Calculated properties

1. α-cristobalite SiO$_{2}$(101) with a single-silanol density of 4.9 nm⁻², band of the bend of OH bonded to Si (the 2nd highest in wavenumber of 3 such; one mode per cell) at the reacting site after the step O-H* + Mo(NtBu)2(NMe2)2 → O-Mo(NtBu)2(NMe2)* + HNMe2, 1.6 nm² cell: rev-vdW-DF2 (remark: such values missed their lab check in r2SCAN+rVV10; the product may have lower forms) harmonic frequency 1010 cm^-1
2. hydrogen-terminated Si-face 4H-SiC(0001) surface (one H on each surface Si), gain peak (mostly the antisymmetric deformation of CH3 bonded to Si) in the infrared difference spectrum (after less before, reacting groups only, field normal to the surface, 20 cm-1 line width) of the step Si-H* + SiMe3(NMe2) → Si-SiMe3* + HNMe2, 1.0 nm² cell: r²SCAN+rVV10 (remark: the product may have lower forms) harmonic frequency 1463 cm^-1
3. bare p(2x2) Si(100) slab with buckled Si–Si dimers, band of the rock of CH3 bonded to Si (mixed with the antisymmetric Si-C stretch of CH3 bonded to Si; the 2nd highest in wavenumber of 3 such; 2 modes per cell) at the reacting site after the step SiMe3(NMe2) → SiMe3* + NMe2*, 1.2 nm² cell: rev-vdW-DF2 (remark: the product may have lower forms) harmonic vibrational frequency (intensity-weighted average) 725 cm^-1
4. (10$\bar{1}$0) surface of AlN with one NH$_{2}$ group bonded to each outermost aluminum and one hydrogen atom to each outermost nitrogen, band of the N-H stretch of hydrogen-bonded NH bonded to three Al (one mode per cell) at the reacting site after the step N-H* + SiMe3(NMe2) → N-SiMe3* + HNMe2, 0.9 nm² cell: rev-vdW-DF2 (remark: the product may have lower forms) harmonic frequency 3094 cm^-1
5. m-HfO$_{2}$, Sr–H defect pair (Sr$_\text{Hf}$–H$_\text{i}$), charge -1, C1 symmetry, local vibrational mode: the 2nd highest of 2, a bend or wag of H across its bond to O: RPBE at r²SCAN's lattice harmonic vibrational frequency 840 cm^-1
6. β-Si3N4(0001) with 6.0 NH2 and 6.0 NH per nm², band of the scissor of NH2 bonded to Si (one mode per cell) at the reacting site after the step N-MoCl4* + NH3 → N-MoCl3(NH2)* + HCl (earlier: MoCl5 binds at N-H and loses Cl as HCl; one surface proton had also moved), 1.5 nm² cell: rev-vdW-DF2 (remark: such values missed their lab check in r2SCAN+rVV10; the product may have lower forms) harmonic frequency 1485 cm^-1
7. GaN(10-10), with one F on each top Ga and one H on each top N, band of the Ga-F stretch of F bonded to Ga (6 modes per cell), 1.0 nm² cell: PBEsol harmonic vibrational frequency (intensity-weighted average) 635 cm^-1